| Formula | Symmetry | Case | Functional | Result |
|---|---|---|---|---|
| MgAg2GeS4 | Pmn2_1 | - | DFT-PBEsol | E_f -0.5 eV per atom |
| CaPb2SnTe3S | Pm | - | DFT-r2SCAN | ρ 6.357 g/cm³; average nearest-neighbor distance 3.012 Å; a-axis lattice constant 7.816 Å; unit-cell edge length b 4.445 Å; cell parameter along the c axis 7.841 Å; angle β between the conventional lattice vectors a and c 108.7 ° |
| ordered Cd0.5Zn0.5Se | Pmn2_1 | (100) slab, 4.1 Å thick film | rev-vdW-DF2 | EA 3.9 eV |
| Y5HfP6 | C2/m | - | DFT-r2SCAN | DOS near E_F (about ±0.4 eV) 0.171 states/eV per atom |